First-principles data

Compound & Space group & Method & Bulk modulus [GPa] \\
\hline
C4SiTa2Ti & P3m1 & PET-OMat-S (machine-learned potential) & 184 \\
MoAu2 & Immm & EAM (force field) & 153 \\
K3BBi2 & C2/c & PET-MAD-S 1.6 (machine-learned potential) & 13 \\
BCGa2Nb4 & P312 & PET-OMAD-S (machine-learned potential) & 161 \\
Pd7Ta & Fm-3m & EAM (force field) & 169 \\
Ga2Ir2MgNiZr3 & Amm2 & PBEsol & 151 \\
N2Zn3 & P6_3/mmc & LDA & 169 \\
Al3PAs2 & P-3m1 & PBEsol & 95 \\